rev-vdW-DF2 predicts that SiH2I on Si-terminated Mo3Si(110) with 3.0 preadsorbed CO per nm² (1.35 nm² of surface per periodic cell) (remark: this method missed its lab check on clean surfaces; an adsorbed state may be short-lived) has a formation energy (against SiH4(g), HI(g) and H2(g)) of -2.10 eV. optB88-vdW//rev-vdW-DF2 predicts that RuH(PF3)2 adsorbed on Al/Ru-terminated RuAl(110) (remark: the same calculation in rev-vdW-DF2 missed its lab check; some starts fell apart, so it may be short-lived) has a formation energy (against Ru(s), HF(g), PH3(g) and H2(g)) of -5.24 eV. DFT-HSE06 gives the H interstitial near the interface between HfO2/SiO2 and Si0.75Ge0.25(001) strained to Si (1.4 Å into the amorphous SiO2 from interface 1, the upper (001) face of Si0.75Ge0.25 against SiO2, bonded to 2 Si at charge +1, bonded to 1 Si at charge -1, Fermi level at the VBM of Si0.75Ge0.25, against H2 molecules) (remark: one site in one model; its rebonding leaves an atom further out short of a bond; not checked against measurements) a formation energy (charge 0) of 1.08 eV and a formation energy (charge -1) of 1.72 eV. DFT-HSE06 gives a Ga vacancy near the interface of Al2SiO5 on GaN(0001) (1.5 Å into the GaN from interface 2, the N face, (000-1), of GaN against Al2SiO5, at a site bonded to 4 N, Fermi level at the VBM of GaN, against α-Ga) (remark: one site in one model; a hybrid's energy for a metal is a doubtful reference; not checked against measurements) a formation energy (charge 0) of 7.13 eV, a formation energy (charge -1) of 8.58 eV and a formation energy (charge -2) of 10.62 eV.